According to r²SCAN+rVV10, a (001)-oriented Y3InO surface [Ama2] (terminated by Y over In) has a work function Φ of 3.6 eV.
At the r2SCAN level, a (110)-oriented CaMgGe2O6 surface [C2/c] (terminated by O over Ca) shows a specific surface energy of 0.8 J/m².
At the HSE06 level, Li on Hg's site in SrHg2O2Cl2 [P21/c] (site 4e at 0.4 0.67 0.37) shows an ε(0/-) − Ev of 0.96 eV and an Ec − ε(0/-) of 2.12 eV.
At the r²SCAN+rVV10 with HSE06 band edges level, a selenium-on-iodine substitution (Se_I) in TmOI [P4/nmm] shows a number of unpaired electrons in the +1 charge state of 0.00, a number of unpaired electrons in the 0 charge state of 1 and a number of unpaired electrons in the -1 charge state of 0.00.
At the HSE06 level, the (100) surface of C2H10CdCl4N2 [P21/c] (ending in Cl over Cd, from the bulk band edges) shows an ionization energy of 8.0 eV.
According to r²SCAN+rVV10 with HSE06 band edges, a sodium vacancy (V_Na) in C6H5K2NaO7 [P-1] (in equilibrium with the phases into which the crystal would decompose) has a ΔHf (EF = E_VBM + Eg/2) of 1.19 eV.
At the DD-RSH-CAM level, an oxygen vacancy (Vac_O) in Mg3V2O8 [R-3m] (site 18h at 0.15 0.85 0.58) (remark: further charges may be stable) shows an ε(+/0) − Ev of 4.78 eV and an Ec − ε(+/0) of 2.14 eV.
At the HSE06 level, interstitial Pd in 3C-SiC [F-43m] (remark: further charges may be stable) shows an ε(2+/+) − Ev of 0.13 eV, an Ec − ε(2+/+) of 2.10 eV, an ε(+/0) − Ev of 0.93 eV and an Ec − ε(+/0) of 1.30 eV.